r2SCAN gives K4YAc3O8 (potassium yttrium actinium oxide) (R-3m) an occupation n_5f per Ac atom of 0.5, an occupied Ac 5f band centre relative to the VBM of -1.12 eV, an occupation n_2p per O atom of 4.9 and an occupied O 2p band centre relative to the VBM of -1.18 eV.